## LaPtSi2 in Cmcm, r2SCAN structure, axes c < a < b
HSE06 + Boltzmann transport with a constant mean free path results
remark: the same calculation in r2SCAN missed its lab check; so anisotropic that a polycrystal's value can lie far from the mean
ordinary weak-field Hall coefficient at 295 K (negative if electron-like) (field along a): 4.38 ×10⁻¹⁰ m³/C
ordinary weak-field Hall coefficient at 295 K (negative if electron-like) (field along b): 1.64 ×10⁻¹⁰ m³/C
ordinary weak-field Hall coefficient at 295 K (negative if electron-like) (field along c): 3.84 ×10⁻¹⁰ m³/C
ordinary weak-field Hall coefficient at 295 K (negative if electron-like) (averaged over directions): 3.29 ×10⁻¹⁰ m³/C

## EtOH adsorbed on α-quartz SiO2(0001) with 9.7 geminal silanols per nm², coverage 0.70 per nm², intact
r2SCAN+rVV10 results
net Bader charge on the adsorbate: 0.04 e
vacuum level shift on adsorption: -0.17 eV